Simulation summary

| Compound | Space group | Method | Product of resistivity and electron mean free path, averaged over directions [10⁻¹⁶ Ω m²] | ρλ perpendicular to the c-axis [10⁻¹⁶ Ω m²] | out-of-plane (c-axis) ρλ product [10⁻¹⁶ Ω m²] | Poisson's ratio (Hill) | Longitudinal wave velocity of the polycrystalline aggregate [km s⁻¹] | Aggregate shear-wave velocity V<sub>S</sub> [km s⁻¹] |
|---|---|---|---|---|---|---|---|---|
| BaIrGa2 | R-3m | PBEsol | 11.29 | 8.620 | 29.64 | 0.320 | 3.663 | 1.883 |